{"formula": "Ba2Se3", "sg": "I4_1md, No. 109", "case": "(110)-oriented surface, 10.7 Å film", "xc": "PBEsol", "surface energy per unit area [J/m²]": 0.38}
{"formula": "Pt9Ti2Zr", "sg": "P4/mmm, No. 123", "case": "titanium-site tantalum, 1 in 4", "xc": "SCAN+rVV10", "remark": "doubtful: it includes the strain energy of another functional's geometry", "substitutional energy [eV]": 1.36}
{"formula": "Ni3Sb2As2", "sg": "P21/c", "case": "(010) surface, 12.7 Å film", "xc": "r2SCAN", "surface energy per unit area [J/m²]": 0.82}
{"formula": "IrCa2Sr", "sg": "Cmcm, No. 63", "xc": "LDA", "D(E) averaged from about 0.4 eV below to about 0.4 eV above E_F [states/eV per atom]": 0.506}